First-principles data

HfSn2S6 (hafnium tin sulfide), freestanding sheet by r²SCAN+rVV10 (remark: doubtful: it includes the strain energy of another functional's geometry) → E_form -0.91 eV atom⁻¹
Mg-Ag-Al-Ga compound Mg12Ag2AlGa (Cmmm, No. 65), (001) biaxial strain, ε = +1% by DFT (PBEsol) → mean atomic volume 20.5 Å³ per atom
Ir-Ni compound IrNi5 (C2/m, No. 12), under uniaxial strain of +1.6% in the [001] direction by DFT (PBEsol) → lattice parameter a 7.941 Å, cell parameter along the b axis 3.500 Å, c-axis length 5.086 Å, density ρ 12.07 g/cm³, mean nearest-neighbour distance 2.482 Å, minimum first-shell distance around Ir 2.500 Å
S2 Se2 Ta1 Te2 W2 (P3m1, No. 156) by rev-vdW-DF2 → E_form -0.52 eV atom⁻¹
Ag4 Ca1 Ge2 Pb1 S8 (P222, No. 16) by MN15 → theoretical direct gap E_g,dir 3.250 eV
Co8Mn3AlGa4 (Pm-3m) by r2SCAN meta-GGA → E_form -0.26 eV atom⁻¹
S1 Te5 Zn6 (P3m1, No. 156), (10-10) biaxial strain, ε = -1.5% by Stillinger-Weber (force field) → strain energy E_s 4.029 meV atom⁻¹, average in-plane stress (σ_xx + σ_yy)/2 (tensile > 0) -1.653 GPa
Br1 Ce2 Cl1 Se2 (P-4m2, No. 115), under uniaxial strain of +2% in the [001] direction by PET-OMat-S (machine-learned potential) → strain energy E_s 3.030 meV atom⁻¹, uniaxial stress (tension positive) 1.841 GPa
orthorhombic Bi2Se3, sheared by +0.75% between the [010] and [001] axes by HSE06 hybrid DFT → theoretical E_g 1.51 eV [expt.: unstrained Bi2Se3 (R-3m): band gap 0.3 eV (298 K)]
Ti4Ge3O (Cmmm) by MACE-MPA-0 (machine-learned potential) (remark: doubtful: it relaxed to a cell whose proportions differ from the given one's by over 8%) → bulk modulus 109 GPa
Cr2FeGaN (chromium iron gallium nitride) (P4/mmm, No. 123), (001) biaxial strain, ε = +2.4% by r2SCAN meta-GGA → mean atomic volume 12.2 Å³ per atom
Au2 B2 S2 Se1 Te1 (C2, No. 5) by HSE06 hybrid DFT → E_form -0.03 eV atom⁻¹